DFT results

Q: What does r2SCAN+rVV10 give for a surface O atom (bonded to H and Hf, and to Si of the adsorbate; 0.2 Å above the adsorbate-free surface's top heavy atom) beside intact adsorbed SiH2 on hydroxylated monoclinic HfO₂ (-111) facet with 2.3 terminal OH and 2.3 μ-OH groups per nm² (coverage 0.76 per nm²)?
A: The interatomic distance between bonded O and H atoms is 0.96 Å, the interatomic distance between bonded O and Hf atoms is 2.20 Å and the O–Si(ads) bond length is 1.81 Å.

Q: What does r2SCAN+rVV10 give for a surface O atom (bonded to H and 2 Zn; accepting an H bond from O; 0.2 Å above the adsorbate-free surface's top heavy atom) beside the adsorbed product of the step O-H* + InMe2(dmp) → O-InMe(dmp)* + CH4 (dmp = 3-dimethylaminopropyl) on hydroxylated wurtzite ZnO(0001) (5.6 bridging OH/nm²) (coverage 0.92 per nm²) (remark: the slab has an unscreened polarization field; the product may have lower forms)?
A: The interatomic distance between bonded O and H atoms is 0.96 Å, the length of the shortest oxygen–zinc bond is 2.07 Å, the longest O-Zn bond distance is 2.08 Å and the H···A distance as acceptor A in O–H···A is 2.05 Å.